Simulation summary

According to ωB97X-D3(BJ), gaseous LaCl3(PH3) (name: trichloro(phosphine)lanthanum) has a distance between the central La atom and a coordinating Cl atom of 2.611 Å, a La-P internuclear distance of 3.007 Å, a smallest angle subtended at lanthanum by two bonded chlorine atoms of 119 °, a maximum Cl–La–Cl valence angle of 120 °, a smallest angle between La–Cl and La–P bonds at the same La atom of 83 ° and a largest Cl–La–P bond angle of 89 °.
According to PBE0-D3(BJ), gaseous LaCl3(AsH3) has a coordination bond length La-Cl, central atom to ligand of 2.592 Å, a coordination bond length La-As, central atom to ligand of 3.171 Å, a q_IAO of the central La of 1.05 e and a Bader partial charge on the La centre of 2.06 e.
According to ωB97X-D3(BJ), gaseous LaCl3(NCMe) (name: (acetonitrile)trichlorolanthanum) has a distance between the central La atom and a coordinating Cl atom of 2.614 Å, a La-N internuclear distance of 2.618 Å, a smallest angle subtended at lanthanum by two bonded chlorine atoms of 117 °, a maximum Cl–La–Cl valence angle of 118 °, a smallest angle between La–Cl and La–N bonds at the same La atom of 98 ° and a largest Cl–La–N bond angle of 101 °.
At the PBE0-D3(BJ) level, gaseous LaCl2(NEtMe) shows a coordination bond length La-Cl, central atom to ligand of 2.624 Å, a coordination bond length La-N, central atom to ligand of 2.203 Å, a q_IAO of the central La of 1.16 e and a Bader partial charge on the La centre of 2.06 e.